CoRh2Ge [I4/mmm, tetragonal] | PET-OMat-S (machine-learned potential) | polycrystalline shear modulus in the Voigt-Reuss-Hill approximation: 59.44 GPa | modulus of elasticity (Hill average): 160.7 GPa | elastic tensor component C11: 223.0 GPa | elastic tensor component C12: 135.2 GPa | elastic tensor component C13: 174.4 GPa | elastic tensor component C33: 234.5 GPa
CuAuLa2 [Pmc21, orthorhombic] | PET-MAD-S 1.6 (machine-learned potential) (remark: doubtful: it relaxed to a cell whose proportions differ from the given one's by over 8%) | polycrystalline shear modulus in the Voigt-Reuss-Hill approximation: 15.58 GPa | modulus of elasticity (Hill average): 42.87 GPa | Poisson's ratio from the Hill-averaged bulk and shear moduli: 0.376 | longitudinal wave velocity of the polycrystalline aggregate: 3.029 km/s | transverse acoustic velocity vT in polycrystalline form: 1.349 km/s | Debye temperature (elastic): 152.8 K
CuPdLa2O6 [R-3, rhombohedral] | MACE-MPA-0 (machine-learned potential) | polycrystalline shear modulus in the Voigt-Reuss-Hill approximation: 44.78 GPa | modulus of elasticity (Hill average): 122.3 GPa | elastic tensor component C11: 220.0 GPa | elastic tensor component C12: 135.4 GPa | elastic tensor component C13: 109.8 GPa | elastic tensor component C33: 214.5 GPa
TiCo4Ge3 [I4/mmm] | PET-OMat-S (machine-learned potential) | polycrystalline shear modulus in the Voigt-Reuss-Hill approximation: 38.88 GPa | modulus of elasticity (Hill average): 107.8 GPa | elastic tensor component C11: 225.9 GPa | elastic tensor component C12: 101.4 GPa | elastic tensor component C13: 145.1 GPa | elastic tensor component C33: 186.3 GPa
Sn3O4 (tritin tetroxide) [Pbam, orthorhombic] | GGA-PBEsol | polycrystalline shear modulus in the Voigt-Reuss-Hill approximation: 23.96 GPa | modulus of elasticity (Hill average): 60.35 GPa | Poisson's ratio from the Hill-averaged bulk and shear moduli: 0.260 | longitudinal wave velocity of the polycrystalline aggregate: 3.423 km/s | transverse acoustic velocity vT in polycrystalline form: 1.951 km/s
ZnFeNb2 [P4/mmm, tetragonal] | MACE-MPA-0 (machine-learned potential) | polycrystalline shear modulus in the Voigt-Reuss-Hill approximation: 43.98 GPa | modulus of elasticity (Hill average): 121.6 GPa | elastic tensor component C11: 228.7 GPa | elastic tensor component C12: 141.8 GPa | elastic tensor component C13: 142.6 GPa | elastic tensor component C33: 239.2 GPa
PdPt2Co8Mn [Amm2, orthorhombic] | MACE-MPA-0 (machine-learned potential) | polycrystalline shear modulus in the Voigt-Reuss-Hill approximation: 100.8 GPa | modulus of elasticity (Hill average): 257.0 GPa | Poisson's ratio from the Hill-averaged bulk and shear moduli: 0.275 | longitudinal wave velocity of the polycrystalline aggregate: 5.350 km/s | transverse acoustic velocity vT in polycrystalline form: 2.983 km/s | Debye temperature (elastic): 426.2 K
In5CdLa [P4/mmm, tetragonal] | r2SCAN meta-GGA | polycrystalline shear modulus in the Voigt-Reuss-Hill approximation: 19.09 GPa | modulus of elasticity (Hill average): 50.74 GPa | elastic tensor component C11: 72.56 GPa | elastic tensor component C12: 33.72 GPa | elastic tensor component C13: 37.85 GPa | elastic tensor component C44: 19.46 GPa